compound & space group & case & theory & remark & isotropic hyperfine parameter a for ¹⁷O [MHz] & anisotropic ¹⁷O hyperfine coupling constant b (A∥ = a + 2b) [MHz] & ¹⁷O C$_{Q}$ [MHz] & net spin within the atom's Voronoi cell [electrons] \\
\hline
polar orthorhombic hafnium dioxide & Pca2$_{1}$ & Mg–Sc defect pair (Mg$_\text{Hf}$–Sc$_\text{Hf}$), charge 0, spin 1/2, about C1 symmetry, nucleus: O with 2 Hf at 2.12 to 2.16 Å and 1 Mg at 2.43 Å, with the most spin & PBEsol on HSE06 geometries & a lower, rearranged state exists; the electron may be partly the host's own & -22.4 & -86.9 & -9.35 & 0.582 \\
sapphire (aluminium oxide) & - & Rh substitutional on Al, charge -3, spin 1/2, about C1 symmetry, nucleus: O with 3 Al at 1.78 to 1.88 Å, 2.56 Å from the atom with the most spin & PBEsol on HSE06 geometries & this charge is never the stable one & -19.2 & -4.10 & 2.60 & 0.030 \\